Q: What does transition-state theory with Eckart tunneling on PW6B95-D3(BJ)//ωB97X-D3(BJ) give for the gas-phase formation of RuClF4 and HF from RuF5 and HCl by protonolysis (remark: the same calculation in ωB97M-V missed its lab check on rates; in ωB97M-V at 300 °C it's limited by collisions, so only an upper bound; overstated, as the saddle lies below the reactants)?
A: The decadic logarithm of the reaction rate constant in cm³ per molecule per second at 100 °C in the high-pressure limit is -9.4, the decadic logarithm of the reaction rate constant in cm³ per molecule per second at 200 °C in the high-pressure limit is -9.4, the decadic logarithm of the reaction rate constant in cm³ per molecule per second at 300 °C in the high-pressure limit is -9.5 and the decadic logarithm of the reaction rate constant in cm³ per molecule per second at 400 °C in the high-pressure limit is -9.7.